Simulation summary

SrAl2O4 [C2]; r²SCAN; binding energy of a hydrogen-like donor 104.1 meV; orbital radius of a hydrogen-like donor 7.6 Å; static permittivity that screens a point charge 10.0
zinc-blende MgSe [F-43m]; r2SCAN+rVV10; binding energy of a hydrogen-like donor 74.4 meV; orbital radius of a hydrogen-like donor 14.7 Å; static permittivity that screens a point charge 6.6
InGa2N3 [Cmc21]; r²SCAN; binding energy of a hydrogen-like donor 16.2 meV; orbital radius of a hydrogen-like donor 40.2 Å; static permittivity that screens a point charge 11.1
Mg5ZnN4 [Pmmn]; r²SCAN; binding energy of a hydrogen-like donor 17.1 meV; orbital radius of a hydrogen-like donor 32.5 Å; static permittivity that screens a point charge 13.1
Mg2Cd2Te3Se [C2]; r2SCAN+rVV10; binding energy of a hydrogen-like donor 32.8 meV; orbital radius of a hydrogen-like donor 25.6 Å; static permittivity that screens a point charge 8.6
Ag2S [Cmcm]; r²SCAN; binding energy of a hydrogen-like donor 31.9 meV; orbital radius of a hydrogen-like donor 18.6 Å; static permittivity that screens a point charge 12.1
Zn5In2S8 [I-4m2]; DFT-LDA; binding energy of a hydrogen-like donor 24.9 meV; orbital radius of a hydrogen-like donor 29.2 Å; static permittivity that screens a point charge 9.9
In2AlAs3 [I-4m2]; r2SCAN+rVV10; binding energy of a hydrogen-like donor 4.9 meV; orbital radius of a hydrogen-like donor 112.5 Å; static permittivity that screens a point charge 13.1
RbAlTe2 [I4/mcm]; r2SCAN+rVV10; binding energy of a hydrogen-like donor 92.6 meV; orbital radius of a hydrogen-like donor 10.1 Å; static permittivity that screens a point charge 7.9
Be2Si2AsP3 [C2]; r²SCAN; binding energy of a hydrogen-like donor 53.9 meV; orbital radius of a hydrogen-like donor 13.2 Å; static permittivity that screens a point charge 10.1
ordered Cd0.25Zn0.75Se [P-43m]; r2SCAN+rVV10; binding energy of a hydrogen-like donor 18.5 meV; orbital radius of a hydrogen-like donor 40.6 Å; static permittivity that screens a point charge 9.6
MgIn2SnN4 [I-4]; r²SCAN; binding energy of a hydrogen-like donor 9.8 meV; orbital radius of a hydrogen-like donor 62.9 Å; static permittivity that screens a point charge 11.6
Mg3Hg2Se5 [I-4m2]; r2SCAN+rVV10; binding energy of a hydrogen-like donor 17.1 meV; orbital radius of a hydrogen-like donor 36.9 Å; static permittivity that screens a point charge 11.4
SnTeS [P21/c]; r2SCAN+rVV10; binding energy of a hydrogen-like donor 78.1 meV; orbital radius of a hydrogen-like donor 9.0 Å; static permittivity that screens a point charge 10.2
AgZn2AlSe4 [I-4]; r2SCAN+rVV10; binding energy of a hydrogen-like donor 25.2 meV; orbital radius of a hydrogen-like donor 31.6 Å; static permittivity that screens a point charge 9.0
CuGa5Se8 [P-42m]; r2SCAN+rVV10; binding energy of a hydrogen-like donor 17.8 meV; orbital radius of a hydrogen-like donor 37.2 Å; static permittivity that screens a point charge 10.9
SrCuScS3 [Cmcm]; r²SCAN; binding energy of a hydrogen-like donor 49.8 meV; orbital radius of a hydrogen-like donor 8.4 Å; static permittivity that screens a point charge 17.3
chalcopyrite LiAlTe2; r2SCAN+rVV10; binding energy of a hydrogen-like donor 97.7 meV; orbital radius of a hydrogen-like donor 9.7 Å; static permittivity that screens a point charge 7.6
calcite-type GaBO3 [R-3c]; r²SCAN; binding energy of a hydrogen-like donor 125.2 meV; orbital radius of a hydrogen-like donor 5.87 Å; static permittivity that screens a point charge 9.9
RbAu3Se2 [P-3m1]; r2SCAN+rVV10; binding energy of a hydrogen-like donor 55.7 meV; orbital radius of a hydrogen-like donor 14.3 Å; static permittivity that screens a point charge 9.3
AgCd2GaS4 [I-42m]; r2SCAN+rVV10; binding energy of a hydrogen-like donor 30.0 meV; orbital radius of a hydrogen-like donor 26.7 Å; static permittivity that screens a point charge 9.0
MgCd2ZnTe4 [I-4]; r2SCAN+rVV10; binding energy of a hydrogen-like donor 20.4 meV; orbital radius of a hydrogen-like donor 37.0 Å; static permittivity that screens a point charge 9.5
MgS [F-43m]; r²SCAN; binding energy of a hydrogen-like donor 111.7 meV; orbital radius of a hydrogen-like donor 10.4 Å; static permittivity that screens a point charge 6.2
α-BaZn2As2; r²SCAN; binding energy of a hydrogen-like donor 12.2 meV; orbital radius of a hydrogen-like donor 24.9 Å; static permittivity that screens a point charge 22.6